First-principles data

crystal	symmetry	system	theory	remark	principal ¹¹⁵In hyperfine value (smallest in size) [MHz]	principal ¹¹⁵In hyperfine value (middle in size) [MHz]	principal ¹¹⁵In hyperfine value (largest in size) [MHz]
bixbyite In2O3	Ia-3	Mo on In's site next to interstitial F, charge +1, spin 1/2, on the In site with 6 O at a mean 2.19 Å, about C1 symmetry, nucleus: In with 6 O at 2.13 to 2.22 Å, 3.42 Å from the atom with the most spin	HSE06 hybrid DFT	the isotropic part lacks core polarization	131	131	137
α-GaN	-	complex of Be at the Ga position and In at the Ga position, charge 0, spin 1/2, about C1 symmetry, nucleus: In with 4 N at 2.10 to 2.12 Å, part of the defect, 3.82 Å from the atom with the most spin	HSE06 hybrid DFT	the isotropic part lacks core polarization	-2.66	-3.42	-3.87